First-principles data

Ti3TaNb2W3Al3 (Cmm2) by r2SCAN meta-GGA => average distance between Ta and its 14 nearest neighbours 2.967 Å
Ta2NbSi (Ama2) by r2SCAN meta-GGA => average distance between Ta and its 14 nearest neighbours 2.961 Å
Ti3Ta2NbW3Al3 (Cmm2) by r2SCAN meta-GGA => average distance between Ta and its 14 nearest neighbours 2.966 Å